Computed values

When an O atom (bonded to 2 In and 2 Zn at 1.98 to 2.16 Å) in low-density amorphous structure of InGaZnO4 at 4.75 grams per cubic centimetre (melt-quench model no. 6, without defects) is calculated with r²SCAN (remark: such values missed their lab check; a learned potential made the glass), the ¹⁷O C_Q is 2.11 MHz and the electric field gradient asymmetry parameter is 0.70.
When Ta2Be [I4/mcm, tetragonal] (single-crystalline, (100) top surface, in-plane current with I ⟂ [001], specularity parameter p = 0 at all surfaces) is calculated with r²SCAN + a Boltzmann size-effect model (remark: not checked against measurements; its bulk resistivity comes from a calculation that missed its lab check), the resistivity at 295 K for a film thickness of 5 nm is 45.5 μΩ·cm, the resistivity at 295 K for a film thickness of 10 nm is 40.6 μΩ·cm and the resistivity at 295 K for a film thickness of 20 nm is 38.2 μΩ·cm.
When the Mn solute–vacancy exchange jump into a neighboring Ir site of iridium (Ir) [Fm-3m, cubic] (d = 2.72 Å, Δ(x, y, z) = (0, 0.5, 0.5) in fractional coordinates) is calculated with r²SCAN + a wind-force scattering model (remark: this method missed its lab check; its sign is often wrong in transition metals), the electron-wind coefficient K = Z*_wind ρ for current along the jump (negative for a push along the electron flow) is 25 μΩ·cm.
We ran LAK on RuSb [Pnma, orthorhombic] (remark: not checked against measurements) and found that its Fermi surface area (both spin channels included) is 24.5 Å⁻², its average Fermi velocity is 3.78 ×10⁵ m/s and its density of states at the Fermi level is 0.927 states/(eV atom).
When the reaction Mo(CO)6 → Mo(CO)5* + CO at a full inhibitor layer of 2,2,6,6-tetramethyl-3,5-heptanedione (enol) (bound by Hthd + OH* → C11H19O2* + H2O; 1.4 per nm²) on amorphous SiO2 with 4.1 OH per nm² (1.45 nm² cell, gas at 10 Pa) is calculated with transition-state theory on rev-vdW-DF2//r²SCAN+rVV10 (remark: not checked against measurements; an unconfirmed saddle; one patch of a glass that a learned potential made; the reference layer relaxed to a lower form; the separated products may be too high; the slab has a lower form; with estimated vibrations), the log10 of the net turnover frequency in s⁻¹ at 150 °C, neglecting competing reactions is -18.9, the log10 of the net turnover frequency in s⁻¹ at 250 °C, neglecting competing reactions is -15.4 and the log10 of the net turnover frequency in s⁻¹ at 350 °C, neglecting competing reactions is -13.0.
We ran LDA on r²SCAN+rVV10 geometries on a free-standing (101) film of 8 cation layers cut from polar orthorhombic (Pca21) ZrO2 (polar axis c, at +3% biaxial strain, bare) (remark: not checked against measurements) and found that its E_rel of the parent bulk at equal strain (ref. unstrained bulk m-phase, P21/c) is 140.1 meV per cation.
We ran transition-state theory on HSE06-D3(BJ)//r²SCAN+rVV10 on the reaction Mo(NMe2)3* + H2 → MoH(NMe2)2* + HNMe2 on amorphous Al2O3 slab with a surface OH density of 7.2 nm⁻² after a single ligand exchange between Mo(NMe2)4 and O-H* giving O-Mo(NMe2)3* and Me2NH (1.11 nm² periodic slab, gas held at 10 Pa) (remark: not checked against measurements; a spin crossing wasn't calculated; a structure isn't fully relaxed; one patch of a glass that a learned potential made; the path was followed in a higher electronic state; the precursor's own reaction is doubtful; the slab has a lower form) and found that its lg(k_rev/s⁻¹), T = 250 °C is -1.2 and its log10 of the reaction probability per impingement at T = 250 °C is -9.0.
When the gas-phase dissociation CBrI2⁻ → CI2 + Br⁻ is calculated with ωB97M-V//ωB97X-D3(BJ) (remark: not checked against measurements), the E_diss at 0 K is 1.57 eV.